GeVCSn in P3m1 by DFT-PBE -> average DOS within approximately ±0.2 eV of the Fermi level 0.605 states/eV per atom, avg. Fermi velocity v_F 3.036 10⁵ m/s, spin polarisation in the vicinity of the Fermi level -1.15 %, maximum site-projected spin moment 1.310 Bohr magnetons